* SrIBr in P21/c: r2SCAN+rVV10 atomic volume 38.9 Å³/atom
* KNaNi2O4 in C2/m, start: r²SCAN: spin-polarised G0W0@r2SCAN (with PBEsol+U's spin-orbit coupling added) Eg (r²SCAN+G₀W₀+SOC) 1.16 eV, energy separation between spin-up and spin-down conduction band minima from single-shot GW on r2SCAN with SOC 0.00 eV, spin-orbit-corrected offset of the lowest empty d level above EC in single-shot GW starting from r2SCAN 0.00 eV
* LuCrO4 in I4_1/a: PBEsol ρ_calc 7.27 g/cm3, density of states at the Fermi level 0.44 per eV per atom
* NaCrCl3 in I4/mcm: r2SCAN+U+rVV10 magnetic moment per atom 0.00 μB per atom
* LiRhGa2 in Fm-3m: r2SCAN ρ_calc 7.64 g/cm3, decomposition energy (negative if stable) -9 meV atom⁻¹, atomization energy per atom 3.75 eV/atom, density of states at the Fermi level 0.34 per eV per atom
* V2OBr2 in P-3m1: r2SCAN+rVV10 E_f -1.52 eV/atom
* KGd2CuS4 in Cmcm: r2SCAN+rVV10 ρ_calc 4.94 g/cm3, decomposition energy (negative if stable) -24 meV atom⁻¹, atomization energy per atom 5.15 eV/atom
* chalcopyrite ZnSnP2 in I-42d: the RPA on formation and cohesion (on PBEsol's orbitals) RPA cohesive energy 2.99 eV/atom